Computed values

formula & space group & system & theory & remark & result \\
\hline
monoclinic HfO2 & P21/c & Ir on Hf's site, charge +2, spin 3/2, about C1 symmetry, nucleus: Hf with 7 O at 2.02 to 2.40 Å, 3.39 Å from the atom with the most spin & DD-PBE0 on HSE06 geometries & the ground state is unsure & Voronoi atomic spin population ρ 0.003 electrons \\
4H-SiC & P63mc & Cl on C's site next to vanadium (V, which isn't a vacancy) on Si's site, 4H polytype, charge +1, spin 3/2, on the quasi-cubic site of C and the quasi-cubic site of Si, about Cs symmetry, nucleus: Si with 4 C at 1.85 to 1.93 Å, 2.69 Å from the atom with the most spin & r2SCAN on HSE06 geometries & - & Voronoi atomic spin population ρ 0.018 electrons \\
GaAs & - & C substituting for As complexed with a Ga-on-As antisite, charge 0, spin 1/2, about Cs symmetry, nucleus: Ga with 4 As at 2.45 to 2.46 Å, 6.17 Å from the atom with the most spin, mean of 2 alike & HSE06 & probably depends on the cell's size & Voronoi atomic spin population ρ 0.017 electrons; N$_{s}$↑ − N$_{s}$↓ in the atom's PAW sphere 0.001 electrons; spin-up minus spin-down p occupation in the atom's PAW sphere 0.013 electrons; atomic d spin population ρ$_{d}$ (PAW sphere) 0.003 electrons \\
Si & - & substitutional Au complexed with substitutional S, charge +1, spin 1, about C3v symmetry, nucleus: Si with 4 Si at 2.34 to 2.36 Å, 3.85 Å from the atom with the most spin, mean of 6 alike & r2SCAN on HSE06 geometries & the ground state is unsure & Voronoi atomic spin population ρ 0.041 electrons \\
ordered Hf$_{0.5}$Zr$_{0.5}$O$_{2}$ & #7 & La substituting for Zr complexed with W substituting for Hf, polar orthorhombic phase, Hf and Zr in alternate (001) planes, charge -1, spin 1, about C1 symmetry, nucleus: La with 8 O at 2.24 to 2.90 Å, part of the defect, 3.76 Å from the atom with the most spin & PBEsol on HSE06 geometries & - & Voronoi atomic spin population ρ 0.009 electrons \\
monoclinic ZrO2 & P21/c & F on O's site next to Ga on Zr's site, charge +1, spin 1/2, on the O site with 3 Zr at a mean 2.09 Å, about C1 symmetry, nucleus: F with 2 Zr at 2.10 to 2.12 Å and 1 Ga at 2.40 Å, part of the defect, 2.78 Å from the atom with the most spin & r2SCAN on HSE06 geometries & a lower, rearranged state exists & Voronoi atomic spin population ρ 0.000 electrons \\
β-Si3N4 & P63/m & Hg on Si's site, charge 0, spin 1, about Cs symmetry, nucleus: Si with 4 N at 1.72 to 1.73 Å, 1.73 Å from the atom with the most spin & r2SCAN on HSE06 geometries & - & Voronoi atomic spin population ρ -0.002 electrons \\
AlN & - & Si substituting for Al complexed with Zr substituting for Al, charge +1, spin 1/2, about C1 symmetry, nucleus: Si with 4 N at 1.73 to 1.79 Å, part of the defect, 3.25 Å from the atom with the most spin & DD-PBE0 on HSE06 geometries & - & Voronoi atomic spin population ρ 0.013 electrons \\
rutile SnO2 & P42/mnm & Ga on Sn's site next to In on Sn's site, charge -1, spin 1/2, about Cs symmetry, nucleus: Sn with 6 O at 2.06 to 2.08 Å, 4.79 Å from the atom with the most spin, mean of 2 alike & r2SCAN on HSE06 geometries & - & Voronoi atomic spin population ρ 0.000 electrons \\
HfSiO$_{4}$ & #141 & vanadium substituting for Hf, charge 0, spin 1/2, about D2d symmetry, nucleus: Si with 4 O at 1.63 Å, 2.94 Å from the atom with the most spin, mean of 2 alike & r2SCAN on HSE06 geometries & - & Voronoi atomic spin population ρ 0.000 electrons \\
alpha-Al2O3 & R-3c & C on O's site next to La on Al's site, charge -1, spin 1/2, about C1 symmetry, nucleus: La with 7 O at 2.15 to 3.03 Å and 1 C at 2.32 Å, part of the defect, 2.32 Å from the atom with the most spin & r2SCAN on HSE06 geometries & - & Voronoi atomic spin population ρ 0.099 electrons \\
zinc blende Si$_{0.5}$Ge$_{0.5}$ & - & W at an interstitial site, an ordered alloy, charge +1, spin 1/2, about C3v symmetry, nucleus: Ge with 4 Si at 2.40 Å, 4.92 Å from the atom with the most spin & DD-PBE0 on HSE06 geometries & sensitive to the k-mesh & Voronoi atomic spin population ρ 0.054 electrons \\